monoclinic HfO2 (space group P21/c), defect pair of Hf-site Lu and Hf-site Sn, charge 0, spin 1/2, about C1 symmetry, nucleus: Hf with 7 O at 2.00 to 2.32 Å, 2.15 Å from the atom with the most spin by PBEsol on HSE06 geometries → net unpaired spin inside the atomic Voronoi polyhedron -0.009 electrons